Simulation summary

Crystal  System  Functional  Remark  Average effective coordination number of Ba  Mean distance from Ba to its bonded neighbours [Å]  Mean Ba Bader charge [e]  Minimum distance between Ba and the oxygen vacancy [Å]  Average change in bond vectors far from the dopants [Å]
vacuum-separated Hf0.5Zr0.5O2 (100) slab containing 6 cation planes and constructed from the non-centrosymmetric orthorhombic structure (space group Pca2_1)  polar axis c, Hf and Zr in alternate planes, 1×2 cell, bare, doped with 1 Ba for Hf and 1 O vacancy per 51 Å² cell, dopants in the middle layers  r²SCAN+rVV10  not checked against measurements  6.9  2.604  1.53  1.60  0.06